DFT results

MgGeS2 in P4/mmm / DFT (LDA) / GH: 52.16 GPa / Hill Young's modulus EH: 128.0 GPa / elastic modulus C11: 145.3 GPa / elastic modulus C12: 67.66 GPa / elastic modulus C13: 21.58 GPa / elastic modulus C33: 189.4 GPa
NiSe2 in C2/m, (001) biaxial strain, ε∥ = +3.6%, ε⊥ = 0 / DFT-PBEsol / average DOS within approximately ±0.2 eV of the Fermi level: 0.560 states/eV per atom / strain energy per atom: 30.24 meV per atom / average of the two in-plane principal stresses (tension taken as positive): 7.102 GPa